Computed values

Interstitial Cr in Ga3AlP4 (P-43m) (an ordered alloy, with the pure elements as reservoirs) was studied in hybrid DFT (HSE06) (remark: a lower state may be missing; a hybrid suits this metal reservoir poorly; not checked against measurements), where its formation energy with the Fermi level at midgap equals 1.60 eV, its energetically most favorable charge state, Fermi level halfway between VBM and CBM equals 1 e, its defect formation energy ΔHD,q (q = +2, EF = EV) equals 0.34 eV, its defect formation energy ΔHD,q (q = +1, EF = EV) equals 0.46 eV and its defect formation energy ΔHD,q (q = 0, EF = EV) equals 2.66 eV.
Bi on Hf's site in 1T-HfS2 (P-3m1) (with the pure elements as reservoirs) was studied in r²SCAN+rVV10 with HSE06 band edges (remark: not checked against measurements), where its formation energy with the Fermi level at midgap equals 4.88 eV and its energetically most favorable charge state, Fermi level halfway between VBM and CBM equals -1 e.
Within rev-vdW-DF2 with HSE06 band edges, Al-site Er in Ga7AlAs8 (gallium aluminum arsenide) (F-43m) (an ordered alloy, with the pure elements as reservoirs) (remark: the guest's 4f shell is frozen; not checked against measurements) is found to have a formation energy with the Fermi level at midgap of 0.34 eV and an energetically most favorable charge state, Fermi level halfway between VBM and CBM of 0.00 e.
Within rev-vdW-DF2 with HSE06 band edges, As-site Pd in monoclinic As2Te3 (on the 4i site with 6 Te neighbours at a mean 2.87 Å, with the pure elements as reservoirs) (remark: not checked against measurements) is found to have a formation energy with the Fermi level at midgap of -0.51 eV and an energetically most favorable charge state, Fermi level halfway between VBM and CBM of 1 e.
Sb-site Ge in orthorhombic Sb2S3 (on the 4c site with 5 S neighbours at a mean 2.70 Å, with the pure elements as reservoirs) was studied in r²SCAN+rVV10 with HSE06 band edges (remark: not checked against measurements), where its formation energy with the Fermi level at midgap equals 0.34 eV and its energetically most favorable charge state, Fermi level halfway between VBM and CBM equals -1 e.
As at an interstitial site in Zn4SeS3 (P-43m) (an ordered alloy, with the pure elements as reservoirs) was studied in r²SCAN with HSE06 band edges (remark: a lower state may be missing; not checked against measurements), where its formation energy with the Fermi level at midgap equals 3.72 eV and its energetically most favorable charge state, Fermi level halfway between VBM and CBM equals 0.00 e.
S-site Bi in Ge4SeS3 (P-1) (an ordered alloy, on the 2i site with 3 Ge neighbours at a mean 2.43 Å, with the pure elements as reservoirs) was studied in r²SCAN+rVV10 with HSE06 band edges (remark: not checked against measurements), where its formation energy with the Fermi level at midgap equals 1.97 eV and its energetically most favorable charge state, Fermi level halfway between VBM and CBM equals -1 e.
Sb-site Bi in InSb (indium antimonide) (with the pure elements as reservoirs) was studied in r²SCAN+rVV10 with HSE06 band edges (remark: an unsure finite-size correction; not checked against measurements), where its formation energy with the Fermi level at midgap equals 0.36 eV and its energetically most favorable charge state, Fermi level halfway between VBM and CBM equals 0.00 e.
Hf-site K in HfZrO4 (hafnium zirconium oxide) (P-1) (an ordered alloy, with the pure elements as reservoirs) was studied in rev-vdW-DF2 with HSE06 band edges (remark: not checked against measurements), where its formation energy with the Fermi level at midgap equals 8.56 eV and its energetically most favorable charge state, Fermi level halfway between VBM and CBM equals -3 e.
Within r²SCAN with HSE06 band edges, Mg-site Au in MgZn3Se4 (magnesium zinc selenide) (P-43m) (an ordered alloy, with the pure elements as reservoirs) (remark: not checked against measurements) is found to have a formation energy with the Fermi level at midgap of 3.64 eV and an energetically most favorable charge state, Fermi level halfway between VBM and CBM of -1 e.
Within rev-vdW-DF2 with HSE06 band edges, Au on Ge's site in α-quartz GeO2 (P3121) (with the pure elements as reservoirs) (remark: not checked against measurements) is found to have a formation energy with the Fermi level at midgap of 7.59 eV and an energetically most favorable charge state, Fermi level halfway between VBM and CBM of -1 e.
Pt on Sb's site in rhombohedral Sb2Te3 (R-3m) (with the pure elements as reservoirs) was studied in r²SCAN+rVV10 with HSE06 band edges (remark: an unsure finite-size correction; a lower state may be missing; not checked against measurements), where its formation energy with the Fermi level at midgap equals 0.29 eV and its energetically most favorable charge state, Fermi level halfway between VBM and CBM equals -1 e.
B-site Nb in Al7BN8 (Cm) (an ordered alloy, with the pure elements as reservoirs) was studied in hybrid DFT (HSE06) (remark: a hybrid suits this metal reservoir poorly; not checked against measurements), where its formation energy with the Fermi level at midgap equals -0.09 eV, its energetically most favorable charge state, Fermi level halfway between VBM and CBM equals 1 e, its defect formation energy ΔHD,q (q = +2, EF = EV) equals -5.01 eV, its defect formation energy ΔHD,q (q = +1, EF = EV) equals -2.61 eV, its defect formation energy ΔHD,q (q = 0, EF = EV) equals 0.47 eV and its defect formation energy ΔHD,q (q = -1, EF = EV) equals 5.04 eV.
Within rev-vdW-DF2 with HSE06 band edges, interstitial Pd in γ-InSe (R3m) (with the pure elements as reservoirs) (remark: a lower state may be missing; not checked against measurements) is found to have a formation energy with the Fermi level at midgap of 0.26 eV and an energetically most favorable charge state, Fermi level halfway between VBM and CBM of 0.00 e.
Within hybrid DFT (HSE06), Nb on Ti's site in rhombohedral BaTiO3 (R3m) (with the pure elements as reservoirs) (remark: a hybrid suits this metal reservoir poorly; not checked against measurements) is found to have a formation energy with the Fermi level at midgap of 0.05 eV, an energetically most favorable charge state, Fermi level halfway between VBM and CBM of 1 e, a defect formation energy ΔHD,q (q = +1, EF = EV) of -2.03 eV and a defect formation energy ΔHD,q (q = 0, EF = EV) of 1.42 eV.
Within hybrid DFT (HSE06), Zn-site Bi in MgZn7Se8 (magnesium zinc selenide) (F-43m) (an ordered alloy, on the 4b site with 4 Se neighbours at a mean 2.47 Å, with the pure elements as reservoirs) (remark: not checked against measurements) is found to have a formation energy with the Fermi level at midgap of 2.35 eV, an energetically most favorable charge state, Fermi level halfway between VBM and CBM of 1 e, a defect formation energy ΔHD,q (q = +1, EF = EV) of 1.10 eV and a defect formation energy ΔHD,q (q = 0, EF = EV) of 3.22 eV.
Within rev-vdW-DF2 with HSE06 band edges, Al-site Pd in CuAu-ordered GaAlAs2 (P-4m2) (an ordered alloy, with the pure elements as reservoirs) (remark: not checked against measurements) is found to have a formation energy with the Fermi level at midgap of 2.33 eV and an energetically most favorable charge state, Fermi level halfway between VBM and CBM of -1 e.
Mg-site W in Mg3CdTe4 (magnesium cadmium telluride) (P-43m) (an ordered alloy, with the pure elements as reservoirs) was studied in r²SCAN+rVV10 with HSE06 band edges (remark: not checked against measurements), where its formation energy with the Fermi level at midgap equals 5.52 eV and its energetically most favorable charge state, Fermi level halfway between VBM and CBM equals 1 e.
Within hybrid DFT (HSE06), Al-site Pb in Al4Sb3As (P-43m) (an ordered alloy, with the pure elements as reservoirs) (remark: not checked against measurements) is found to have a formation energy with the Fermi level at midgap of 1.46 eV, an energetically most favorable charge state, Fermi level halfway between VBM and CBM of 1 e, a defect formation energy ΔHD,q (q = +1, EF = EV) of 0.75 eV, a defect formation energy ΔHD,q (q = 0, EF = EV) of 1.76 eV and a defect formation energy ΔHD,q (q = -1, EF = EV) of 3.05 eV.
Within rev-vdW-DF2 with HSE06 band edges, Mo on Si's site in Si2CN4 (Aea2) (with the pure elements as reservoirs) (remark: not checked against measurements) is found to have a formation energy with the Fermi level at midgap of 4.31 eV and an energetically most favorable charge state, Fermi level halfway between VBM and CBM of 0.00 e.
Ag at an interstitial site in Al8SbAs7 (F-43m) (an ordered alloy, with the pure elements as reservoirs) was studied in hybrid DFT (HSE06) (remark: a lower state may be missing; not checked against measurements), where its formation energy with the Fermi level at midgap equals 1.61 eV, its energetically most favorable charge state, Fermi level halfway between VBM and CBM equals 1 e and its defect formation energy ΔHD,q (q = +1, EF = EV) equals 0.78 eV.
Within rev-vdW-DF2 with HSE06 band edges, Al-site Zr in Al2SbAs (P-4m2) (an ordered alloy, with the pure elements as reservoirs) (remark: not checked against measurements) is found to have a formation energy with the Fermi level at midgap of 0.92 eV and an energetically most favorable charge state, Fermi level halfway between VBM and CBM of 1 e.
Cr at an interstitial site in GaAl3P4 (gallium aluminum phosphide) (P-43m) (an ordered alloy, with the pure elements as reservoirs) was studied in hybrid DFT (HSE06) (remark: a lower state may be missing; a hybrid suits this metal reservoir poorly; not checked against measurements), where its formation energy with the Fermi level at midgap equals 1.18 eV, its energetically most favorable charge state, Fermi level halfway between VBM and CBM equals 1 e, its defect formation energy ΔHD,q (q = +2, EF = EV) equals -0.13 eV, its defect formation energy ΔHD,q (q = +1, EF = EV) equals 0.02 eV and its defect formation energy ΔHD,q (q = 0, EF = EV) equals 2.26 eV.
Er on Al's site in GaAlSb2 (P-4m2) (an ordered alloy, with the pure elements as reservoirs) was studied in r²SCAN+rVV10 with HSE06 band edges (remark: the guest's 4f shell is frozen; not checked against measurements), where its formation energy with the Fermi level at midgap equals -0.01 eV and its energetically most favorable charge state, Fermi level halfway between VBM and CBM equals 0.00 e.